Simulation summary

TaTiSi4 (C2/m) | PBEsol+DMFT | largest persistent d-electron local moment in the paramagnet 0.107 μ_B | largest instantaneous d-electron local moment 1.637 μ_B | m*/m_band 1.063
Fe4ZrSi3 (P4/mmm) | PBEsol+DMFT | largest persistent d-electron local moment in the paramagnet 0.126 μ_B | largest instantaneous d-electron local moment 1.614 μ_B | m*/m_band 1.365
FeV (Pm-3m) | PBEsol+DMFT | largest persistent d-electron local moment in the paramagnet 0.966 μ_B | largest instantaneous d-electron local moment 1.948 μ_B | m*/m_band 2.250
TaNi2Si2 (Fmmm) | PBEsol+DMFT | largest persistent d-electron local moment in the paramagnet 0.025 μ_B | largest instantaneous d-electron local moment 0.944 μ_B | m*/m_band 1.105
MgMoIr2 (P4/mmm) | PBEsol+DMFT | largest persistent d-electron local moment in the paramagnet 0.109 μ_B | largest instantaneous d-electron local moment 1.758 μ_B | m*/m_band 1.046
Ta3NbRe2 (P4/mmm) | PBEsol+DMFT | largest persistent d-electron local moment in the paramagnet 0.080 μ_B | largest instantaneous d-electron local moment 1.727 μ_B | m*/m_band 1.029
MnFe2Pt (I4/mmm) | PBEsol+DMFT (remark: not the ground state) | largest persistent d-electron local moment in the paramagnet 3.277 μ_B | largest instantaneous d-electron local moment 3.511 μ_B
RuIr (P-6m2) | PBEsol+DMFT | largest persistent d-electron local moment in the paramagnet 0.109 μ_B | largest instantaneous d-electron local moment 1.591 μ_B | m*/m_band 1.114
lutetium niobate (Pban) | PBEsol+DMFT | largest persistent d-electron local moment in the paramagnet 0.026 μ_B | largest instantaneous d-electron local moment 1.371 μ_B
Ag10CoNi (I4/mmm) | PBEsol+DMFT | largest persistent d-electron local moment in the paramagnet 1.843 μ_B | largest instantaneous d-electron local moment 1.947 μ_B
VWN (Imma) | PBEsol+DMFT | largest persistent d-electron local moment in the paramagnet 0.174 μ_B | largest instantaneous d-electron local moment 1.804 μ_B | m*/m_band 1.222
HfFe5 (F-43m), pressure: 5 GPa | PBEsol+DMFT | largest persistent d-electron local moment in the paramagnet 2.436 μ_B | largest instantaneous d-electron local moment 2.715 μ_B
MnCo (Pmma), pressure: 8 GPa | PBEsol+DMFT | largest persistent d-electron local moment in the paramagnet 0.366 μ_B | largest instantaneous d-electron local moment 2.061 μ_B | m*/m_band 1.507
C54-titanium disilicide | PBEsol+DMFT | largest persistent d-electron local moment in the paramagnet 0.070 μ_B | largest instantaneous d-electron local moment 1.639 μ_B | m*/m_band 1.098
CsCl-type CoHf | PBEsol+DMFT | largest persistent d-electron local moment in the paramagnet 0.503 μ_B | largest instantaneous d-electron local moment 1.495 μ_B | m*/m_band 1.752
Ta3MoC4 (Pmmm) | PBEsol+DMFT | largest persistent d-electron local moment in the paramagnet 0.127 μ_B | largest instantaneous d-electron local moment 1.736 μ_B | m*/m_band 1.052
NbB (Pnma) | PBEsol+DMFT | largest persistent d-electron local moment in the paramagnet 0.076 μ_B | largest instantaneous d-electron local moment 1.682 μ_B | m*/m_band 1.070
MnRh2Al3 (P4/mmm), +2% biaxial strain in the (110) plane | PBEsol+DMFT | largest persistent d-electron local moment in the paramagnet 2.663 μ_B | largest instantaneous d-electron local moment 3.034 μ_B
Co2AlSi2 (P-3m1) | PBEsol+DMFT | largest persistent d-electron local moment in the paramagnet 0.050 μ_B | largest instantaneous d-electron local moment 1.284 μ_B | m*/m_band 1.184
Ni7Hg (Fm-3m) | PBEsol+DMFT | largest persistent d-electron local moment in the paramagnet 0.322 μ_B | largest instantaneous d-electron local moment 1.033 μ_B | m*/m_band 2.428
half-Heusler TaRhSn, under biaxial strain of +1.5% in the (001) plane | PBEsol+DMFT | largest persistent d-electron local moment in the paramagnet 0.024 μ_B | largest instantaneous d-electron local moment 1.213 μ_B
TaNb2S6H3 (Cm) | PBEsol+DMFT | largest persistent d-electron local moment in the paramagnet 0.064 μ_B | largest instantaneous d-electron local moment 1.643 μ_B
VZn3Ga3 (R-3m) | PBEsol+DMFT | largest persistent d-electron local moment in the paramagnet 0.164 μ_B | largest instantaneous d-electron local moment 1.961 μ_B | m*/m_band 1.146
NaVTe3 (C2221) | PBEsol+DMFT | largest persistent d-electron local moment in the paramagnet 0.348 μ_B | largest instantaneous d-electron local moment 1.990 μ_B | m*/m_band 1.335
Ni5AuPd2 (Cmmm) | PBEsol+DMFT | largest persistent d-electron local moment in the paramagnet 0.613 μ_B | largest instantaneous d-electron local moment 1.044 μ_B | m*/m_band 3.271
TaRh3 (R-3m) | PBEsol+DMFT | largest persistent d-electron local moment in the paramagnet 0.054 μ_B | largest instantaneous d-electron local moment 1.264 μ_B | m*/m_band 1.131
Co3Ni5 (P2/m) | PBEsol+DMFT | largest persistent d-electron local moment in the paramagnet 1.176 μ_B | largest instantaneous d-electron local moment 1.721 μ_B | m*/m_band 2.670
HfNbPtS6 (P3m1) | PBEsol+DMFT | largest persistent d-electron local moment in the paramagnet 0.230 μ_B | largest instantaneous d-electron local moment 1.684 μ_B | m*/m_band 1.165
VIrO4 (Cmmm) | PBEsol+DMFT | largest persistent d-electron local moment in the paramagnet 1.692 μ_B | largest instantaneous d-electron local moment 2.176 μ_B | m*/m_band 1.432
Mn3Pt2 (P4/mmm), [100] axis strained uniaxially by -1% | PBEsol+DMFT (remark: not the ground state) | largest persistent d-electron local moment in the paramagnet 3.840 μ_B | largest instantaneous d-electron local moment 3.957 μ_B
titanium(IV) sulfide (R3m) | PBEsol+DMFT | largest persistent d-electron local moment in the paramagnet 0.035 μ_B | largest instantaneous d-electron local moment 1.454 μ_B
VPtAl (F-43m) | PBEsol+DMFT | largest persistent d-electron local moment in the paramagnet 0.057 μ_B | largest instantaneous d-electron local moment 1.951 μ_B